Simulation summary

With r2SCAN on HSE06 geometries, we obtain for Ga on As's site next to O on As's site in zinc-blende GaAs (space group F-43m) (charge 0, spin 1/2, about C1 symmetry, nucleus: As with 4 Ga at 2.46 to 2.52 Å, 3.77 Å from the atom with the most spin) (remark: the isotropic part lacks core polarization; in a test radical the isotropic part was over 25% off the all-electron value) an isotropic part of the ⁷⁵As hyperfine interaction of 76.5 MHz and a ⁷⁵As dipolar hyperfine coupling A_dip (A∥ = A_iso + 2A_dip) of 27.0 MHz.